First-principles data

Q: What does ωB97M-V//ωB97X-D3(BJ) give for the gas-phase dissociative ionization e⁻ + Hf(NMe2)2(OMe) → Hf(NMe2)(OMe) + NMe2⁺ + 2 e⁻ (remark: not checked against measurements; a ground state's spin is unsure; the ion is taken intact, though it has a lower isomer)?
A: The thermodynamic energy threshold E<sub>thr</sub> at 0 K is 12.45 eV.

Q: What does r2SCAN+rVV10//rev-vdW-DF2 give for the decomposition of surface-bound HCOO to surface-bound HCO and oxygen adatom on W(110) (remark: not checked against measurements)?
A: The reaction energy at infinite separation of the adsorbed species is -1.82 eV.

Q: What does RPBE at r2SCAN's lattice give for a C–Hf defect pair (C<sub>Al</sub>–Hf<sub>Al</sub>) in α-aluminium oxide (charge +2, C3 symmetry, local vibrational mode: the 2nd highest of 2, mostly of atoms other than the defect's C) (remark: its lab check passed, but had no case like this)?
A: The harmonic vibrational wavenumber is 1028 cm^-1.

Task: estimate the r2SCAN+rVV10 result for HNMe2 adsorbed on bare Cu2O(111) (coverage 0.81 per nm², intact).
Answer: deformation energy of the substrate 0.44 eV, adsorbate distortion energy 0.04 eV, interaction energy between the deformed adsorbate and the deformed surface -2.36 eV and E<sub>ads</sub>,nl (nonlocal dispersion part of the adsorption energy) -0.30 eV